Calculated properties

Formula & Space group & Case & Method & Remark & Result \\
\hline
Cu3Pd & R-3m & - & PET-OMat-S (machine-learned potential) & without LO-TO splitting & highest Γ-point phonon frequency 251 1/cm \\
Ca5Mg & P-6m2 & - & HSEsol+SOC & - & calculated band gap Eg 0.0 eV \\
PbPt₂SiZr₂ & R3m & - & DFT-PBEsol & - & K0 149 GPa \\
AlCaMgZn₂ & I4̄m2 & - & DFT-r2SCAN & - & cell volume per atom 21 Å^3/atom \\
As₃Ga₄InSb₂ & R3m & - & DFT (LDA) & doubtful: it includes the strain energy of another functional's geometry & enthalpy of formation -0.2 eV/atom \\
Fe2CoGa & F-43m & - & DFT-r2SCAN & - & calculated density 8.502 g/cc; average nearest-neighbor distance 2.480 angstrom; lattice parameter a 5.726 angstrom; mean bond length between the Fe site and its 8 nearest neighbours 2.480 angstrom \\
CoIr3Ni & Cm & - & PET-OMat-S (machine-learned potential) & - & arithmetic mean of the Voigt and Reuss shear moduli 141.2 GPa; Young's modulus (Voigt–Reuss–Hill average) 355.3 GPa; largest normal-mode wavenumber at the simulation cell's Brillouin-zone center 223.8 1/cm; mixing enthalpy with respect to I4/m Ir₄Ni and I4/m Co₄Ni 2.762 meV per atom; Poisson's ratio (Hill) 0.258; longitudinal acoustic velocity (polycrystalline average) 4.962 km s⁻¹ \\
Na2RbPS4 & I-42m & - & DFT-PBEsol & - & static εr 7 \\
C₂SiV & R3m & - & DFT (LDA) & - & density of electronic states g(E) within roughly 0.2 eV on either side of the Fermi level 0.560 states/eV per atom; average electron speed at the Fermi level 2.433 10⁵ m/s \\
Se₈Sn₃Te & R3̄m & +0.75% [112̄0]/[0001] shear strain & rVV10 & - & density of electronic states g(E) within roughly 0.4 eV on either side of the Fermi level 0.336 states/eV per atom; energy relative to the unstrained structure 0.040 meV per atom; shear stress τ 0.062 GPa \\
Ge₂PbTe₃ & Cm & (001) in-plane biaxial strain of -1% & DD-r²SCANH & - & calculated band gap Eg 0.9 eV \\
MgIrCuGa & F-43m & - & DFT-r2SCAN & - & lowest Γ-point phonon frequency excluding acoustic modes (imaginary reported as negative) 114.5 1/cm \\